Computed values

formula; system; method; remark; isotropic ⁷³Ge hyperfine constant [MHz]; ⁷³Ge axial hyperfine parameter b (defined by A∥ = a + 2b) [MHz]
diamond-cubic Ge; interstitial vanadium atom, at the measured lattice, charge +2, spin 3/2, about Td symmetry, nucleus: Ge with 4 Ge at 2.44 to 2.45 Å, 6.19 Å from the atom with the most spin, mean of 12 alike; DD-PBE0 on HSE06 geometries; the isotropic part lacks core polarization; -0.84; -0.03